subsurface O interstitial at the Si-terminated PtSi(011) surface, cell convention b < a < c, O, 1.3 nm⁻², most stable site with depth d ≤ 2.37 Å
functional: BEEF-vdW on rescaled rev-vdW-DF2 geometries
remark: the same calculation in rev-vdW-DF2 missed its lab check on pure metals; metastable, as a structure with a displaced host atom lies lower; reference state: metastable, as a structure with a displaced host atom lies lower
E$_{rel}$ with respect to O_ads: 1.62 eV

SiO$_2$(101) (α-cristobalite, 4.9 single silanols/nm²), reaction Sn-O-H* + AlMe3 → Sn-O-AlMe2* + CH4 (next cycle's ligand exchange; following O-H* + SnCl4 → O-SnCl3* + HCl and then O-SnCl3* + H2O → O-SnCl2(OH)* + HCl and then O-SnCl2(OH)* + H2O → O-SnCl(OH)2* + HCl and then O-SnCl(OH)2* + H2O → O-Sn(OH)3* + HCl; the grafted Sn is bonded to one O and one OH of the surface), cell area 1.63 nm²
functional: transition-state theory on rev-vdW-DF2//r²SCAN+rVV10
remark: r2SCAN+rVV10 missed its lab check on barriers; the starting surface has a lower form
log10 of the rate constant (s⁻¹) for reaction from the adsorbed state at 100 °C: 7.4
log10 of the rate constant (s⁻¹) for reaction from the adsorbed state at 200 °C: 8.4
log10 of the rate constant (s⁻¹) for reaction from the adsorbed state at 300 °C: 9.1
log10 of the rate constant (s⁻¹) for reaction from the adsorbed state at 400 °C: 9.6

TiN(100) (clean surface), O atom (bonded to C and Si, and to Ti of the surface; O-C 1.42 Å, O-Si 1.71 Å, O-surface Ti 2.27 Å) of intact adsorbed Si(nPr)(OMe)3, adsorbate coverage of 0.56 per nm²
functional: r²SCAN on r²SCAN+rVV10 geometries
remark: the hole is probably overscreened in this small cell
Bader atomic charge q(O) in the core-hole final state, hole charge counted: -0.82 e
Bader electrons gained by the adsorbate upon core-hole creation (overestimates the charge transfer): 0.38

parallel bilayer of CdI2-type ZnCl2 on HfS2 with its upper layer shifted 7/12 of the cell's long diagonal from AbC CaB stacking, strain-matched to a common lattice, stacking letters run upward with anion sites capitalized, AbC AbC falls at 1/3
functional: r²SCAN+rVV10
remark: not checked against measurements
relative energy with respect to AbC AbC stacking: 12.12 meV per unit cell
vertical distance between the nearest atomic planes of adjacent layers: 3.183 Å
potential step ΔV (upper minus lower vacuum): 57.7 mV

P42/nmc tetragonal Hf$_{0.5}$Zr$_{0.5}$O$_2$, Ba on 3.12% of cation sites, compensating O vacancies on 1.56% of O sites, lattice-matched to the polar phase's (111) plane under +3% biaxial strain, own minimum-energy orientation, cation disorder from a single Zr$_{16}$Hf$_{15}$BaO$_{63}$ SQS
functional: DFT (r2SCAN)
remark: the same calculation in r2SCAN+rVV10 missed its lab check; the tetragonal cell is distorted, and is tetragonal only on average
energy relative to the polar o-phase (Pca2_1) film: 28.1 meV per formula unit

substitutional Mg on the W site in amorphous W$_4$N, site average
functional: DFT (r2SCAN)
remark: a learned potential made the glass
Bader charge of Mg: 1.58 e
Bader volume of Mg: 4.9 Å^3
magnetic moment of Mg: 0 Bohr magnetons
minimum interatomic distance to Mg: 2.37 Å

amorphous In-Ga-Zn oxide (In:Ga:Zn = 3:2:1), O atom (bonded to 2 In, 1 Ga and 1 Zn at 1.83 to 2.29 Å), defect-free, quenched sample 5
functional: LAK on r²SCAN geometries
remark: such values missed their lab check; a learned potential made the glass
NQCC C_Q for ¹⁷O: -3.73 MHz

aqueous conversion of [VO(C6H4O2)(H2O)3] (octahedral, doublet, ligand bound by 2 phenolic O) to [VO(C6H4O2)(H2O)2] (square pyramidal, doublet, ligand bound by 2 phenolic O), balanced by liquid water; ligand, in any protonation state: catecholate
functional: ωB97M-V/SMD//B3LYP-D4 with 12 explicit outer waters and a learned potential's vibrations
remark: not checked against measurements; unsure by about 10 kJ/mol
ΔG°(25 °C): 1.0 kJ mol⁻¹

AlH(CH$_3$)$_2$* → AlH(CH$_3$)* + CH$_3$* on Al-terminated Al$_3$Ta(110) with 17.2 preadsorbed Al atoms/nm², supercell area of 1.4 nm²
functional: harmonic transition-state theory on rev-vdW-DF2
remark: this method missed its lab check on clean surfaces' barriers; the surface itself rearranges; the barrier may be too high, as the path starts above the reactants' lowest state
lg(k$_{rev}$/s⁻¹) at 300 °C, site-normalised, unit coverages: 10.4

interstitial O near the SiO$_2$/Si$_{0.5}$Ge$_{0.5}$(001) interface, with Si$_{0.5}$Ge$_{0.5}$ strained to match Si, Si$_{0.5}$Ge$_{0.5}$ side of interface 2, 0.8 Å in, coordinated by 2 Si when charged 0 and by 2 Si when charged -2
functional: TASK
remark: one site in one model; a metastable level in HSE06; the defect moves or rebonds away from this site; its depth differs with its charge; the same calculation in HSE06 missed its lab check
energy of the -1/-2 transition level relative to the valence-band edge of Si$_{0.5}$Ge$_{0.5}$: 0.62 eV

a-InGaO (In:Ga = 2:1), In atom (bonded to 6 O; 3.37 Å from the defect) at an O vacancy (charge 0; the missing O was bonded to 2 In and 1 Ga; nearest metals Ga at 1.6 Å, In at 2.0 Å, In at 2.6 Å, In at 3.1 Å and In at 3.4 Å)
functional: DFT (r2SCAN)
remark: such values missed their lab check, which had only other elements; a learned potential made the glass
¹¹⁵In quadrupolar coupling constant C_Q: -183 MHz
η (EFG): 0.80

gas-phase dissociative ionization e⁻ + Sc(NH2)(OEt)2 → Sc(NH2)(OEt)⁺ + OEt + 2 e⁻
functional: B2GP-PLYP-D3(BJ)//ωB97X-D3(BJ)
remark: not checked against measurements; a structure keeps a stray imaginary mode
reaction threshold energy from thermochemistry at 0 K: 10.75 eV

F adatom on Pt(100)
functional: RPBE
remark: not checked against measurements
E$_{ads}$ (vs. isolated atom, negative = bound): -2.984 eV

m-HfO$_2$, tungsten-vacancy pair (W$_\text{Hf}$–V$_\text{O}$), O site surrounded by 3 Hf atoms averaging 2.08 Å away, m$_{tot}$(q = +3) = 1 μB, m$_{tot}$(q = +2) = 2 μB
functional: DFT (r2SCAN)
remark: the spin is unsure; the pair isn't bound at some charges; such energies were too low in their lab check
vertical emission energy for radiative electron capture at charge state +3: 1.41 eV
vertical optical transition energy for electron ionization at q = +2: 3.34 eV

γ-InSe (R3m) with Br on 3.12% of the Se sites (5.3×10²⁰ cm⁻³), bulk layered crystal, periodic array of neutral dopants, site beside 3 In (in its layer's upper half, along z), at the undoped r2SCAN+rVV10 lattice, site symmetry 3m, no spin-orbit coupling
functional: LAK on r²SCAN+rVV10 geometries
remark: the same calculation in HSE06 missed its lab check; another form is close in energy, and other methods may prefer it
optical effective mass along the c axis (undoped host, rigid bands, same electron concentration): 0.324 m_e
optical effective mass for E ⊥ c (pure host, rigid bands, equal electron count): 0.370 m_e

zircon-type ZrSiO$_4$, vacancy-hydrogen pair (V$_\text{O}$–H$_\text{i}$), charge -3, C1 symmetry, local vibrational mode: the 3rd highest of 3, in a phonon gap
functional: HSE06 at r²SCAN's lattice
remark: its lab check passed, but had no case like this; may lie within the host's longitudinal optical band
harmonic frequency: 684 cm⁻¹

GeH4 adsorbed on Si0.5Ge0.5(100), with OH on each dimer's Si and H on its Ge, on alternate sides of the row, coverage 0.82 per nm², intact
functional: r²SCAN+rVV10
remark: one random arrangement of the alloy
shortest non-bonded adsorbate Ge to surface O distance: 3.03 Å
largest-magnitude change in Ge-H bond length on adsorption (signed): 0.019 Å

bare α-Al2O3(0001), C atom (bonded to 3 H and F) of intact adsorbed CH3F, coverage 0.73 per nm²
functional: r²SCAN+rVV10
shortest C-H bond distance: 1.08 Å
maximum C–H bond length: 1.09 Å
carbon–fluorine bond length: 1.46 Å
height relative to the topmost heavy atom of the surface before adsorption: 2.6 Å

ordered Mg$_{0.75}$Cd$_{0.25}$Te in P$\bar{4}$3m, #215, ruthenium on the cadmium site (Ru$_\text{Cd}$), alloy with ordered site occupancies
functional: hybrid DFT (HSE06)
zero-phonon line for hole capture in charge state -1: 1.74 eV
lattice reorganization energy λ (h⁺ capture, initial q = -1): 0.17 eV
emission peak energy for radiative hole capture in charge state -1: 1.56 eV
PL band width W(300 K) for hole capture by the -1 state: 0.22 eV

RuH$_2$(PF$_3$)$_4$ + H → RuH(PF$_3$)$_4$ + H$_2$ reaction with all species adsorbed on Al/Ru-terminated RuAl(110)
functional: RPBE//rev-vdW-DF2
remark: this method puts whole depositions too far uphill; a pose with a barely broken bond is lower
Δ$_r$E for separately adsorbed species: -0.73 eV

bare Al(111) surface, band of the antisymmetric N-C stretch of CH3 bonded to N (mixed with the rock of CH3 bonded to N; the lower in wavenumber of 2 such; one mode per cell) at the reacting site before the step SiMe3* → SiMe2* + Me* (earlier: SiMe3(NMe2) dissociates at its bond to NMe2), 1.1 nm² surface cell
functional: DFT (PBEsol)
avg. bond length (stretching bonds): 1.467 Å

In$_2$O$_3$ in Ia$\bar{3}$, #206, bixbyite (Ia-3), shear system (011)[100] with the other five stress components relaxed
functional: DFT (r2SCAN)
remark: not checked against measurements; earlier instabilities weren't tested
γ$_{eng}$ at τ$_{peak}$: 24.5 %

β-Si$_3$N$_4$(0001) terminated with 6.0 NH$_2$ and 6.0 NH groups per nm², reaction N-H* + FeCp2 → N-Fe(C5H5)* + CpH (first ligand exchange), 1.50 nm² supercell
functional: ωB97M-V//r²SCAN+rVV10
remark: not checked against measurements
reactant adsorption energy (negative if bound): -0.57 eV
reaction energy with both reactants and products at infinite separation: 1.25 eV
E(separated products, best site found) − E(separated reactants): 0.83 eV

dimerized Si(100)-(2×1) with one NH$_2$ at the same end of every dimer in the row and one H at the opposite end, etch step (*Si)2(*SiH)Si(NH2) + HCl(g) → (*Si)2SiCl(NH2) + *SiH2 (HCl breaking the Si-Si dimer bond), cell area 1.18 nm²
functional: HSE06-D3(BJ)//r²SCAN+rVV10 with a ωB97M-V cluster correction
remark: r2SCAN+rVV10 missed its lab check on barriers; a higher saddle may lie on the way; a proton is already shared or passed in the adsorbed state
forward barrier from the adsorbed state: 1.68 eV

Os in P6$_3$/mmc, #194, sheared along [2$\bar{1}$$\bar{1}$0] on (0001), cell otherwise free to relax
functional: DFT (PBEsol)
remark: not checked against measurements; in r2SCAN an instability sets in before the peak
γ$_{eng}$ at τ$_{peak}$: 15.4 %

Si DB with 3 O back-bonds near a nitrided SiO$_2$/Si$_{0.75}$Ge$_{0.25}$(110) interface (Si$_{0.75}$Ge$_{0.25}$ strained to Si), 6.1 Å into the amorphous SiO2 from interface 1, total charge 0, reaction: Si• + HF → Si-F + H
functional: LC-ωPBE
remark: one path at one site in one model; not checked against measurements
ΔE(∞), reactants and products each at infinite separation: -1.05 eV

monoclinic Ga$_2$O$_3$, lithium-hydrogen pair (Li$_\text{Ga}$–H$_\text{i}$), Ga site surrounded by 4 O atoms averaging 1.84 Å away, m$_{tot}$(q = 0) = 1 μB, m$_{tot}$(q = -1) = 0 μB
functional: DFT (r2SCAN)
mass-weighted lattice relaxation ΔQ between the 0 and -1 charge states: 2.08 amu^½ Å
maximum atomic displacement between charge states 0 and -1: 0.23 Å

germanium (100) surface (2×1) whose dimers each carry one hydrogen atom and one OH group, with all the groups on the same side of the row, Cl atom (bonded to Ge of the surface; accepting an H bond from O) of reacted HCl (split into Cl (on Ge) and H2O (with OH from the slab, with no bond to the surface)), adsorbate coverage of 0.78 per nm²
functional: r²SCAN ΔSCF on r²SCAN+rVV10 geometries
remark: other products may be lower
BE(Cl 2p3/2) relative to E$_{vac}$ of the surface prior to adsorption (single-line experimental calibration): 203.55 eV

VN in P-6m2, added Ru atom, having taken the site of one V, which it pushed off
functional: DFT (r2SCAN)
Bader charge on Ru: 0.53 e
local magnetic moment on Ru: 0 Bohr magnetons
trace of the relaxation volume tensor: 21.9 Å^3
shortest Ru-N interatomic distance: 1.95 Å
shortest Ru-V interatomic distance: 2.13 Å

Zr in place of one Al atom 4.1 Å below the Al/Co-terminated CoAl(110) surface
functional: RPBE on rescaled rev-vdW-DF2 geometries
remark: the same calculation in rev-vdW-DF2 missed its lab check on pure metals
substitutional energy of Zr at the Al site (μ_Zr and μ_Al from the pure solids): 0.87 eV

wurtzite AlN in P6$_3$mc, #186, sulfur-vacancy pair (S$_\text{N}$–V$_\text{Al}$), charge -1, spin 1/2, about C1 symmetry, nucleus: Al with 4 N at 1.87 to 1.89 Å, 1.87 Å from the atom with the most spin
functional: hybrid DFT (HSE06)
remark: the isotropic part lacks core polarization
principal ²⁷Al hyperfine coupling of smallest magnitude: -27.8 MHz
intermediate-magnitude principal component of A(²⁷Al): -30.8 MHz
principal ²⁷Al hyperfine coupling of largest magnitude: -31.2 MHz

*AlH$_3$Cl → *AlH$_3$ + *Cl on NiAl(100) (Al-terminated)
functional: r²SCAN+rVV10//rev-vdW-DF2
remark: this method puts whole depositions too far uphill
Δ$_r$E for separately adsorbed species: -0.16 eV